DFT results

## tungsten disilicide (WSi2) (space group I4/mmm), interstitial He atom, in a 1 bar helium atmosphere, barring compound formation
PBEsol on rescaled r²SCAN geometries results
remark: not checked against measurements
log10 of the equilibrium concentration of dissolved He in atoms per host atom at 100 °C: -80.6
log10 of the equilibrium concentration of dissolved He in atoms per host atom at 400 °C: -47.7
log10 of the equilibrium concentration of dissolved He in atoms per host atom at 800 °C: -32.5

## Al3Ni2 (space group P-3m1), interstitial He atom, in a 1 bar helium atmosphere, barring compound formation
r2SCAN results
remark: not checked against measurements
log10 of the equilibrium concentration of dissolved He in atoms per host atom at 100 °C: -30.7
log10 of the equilibrium concentration of dissolved He in atoms per host atom at 400 °C: -20.1
log10 of the equilibrium concentration of dissolved He in atoms per host atom at 800 °C: -15.2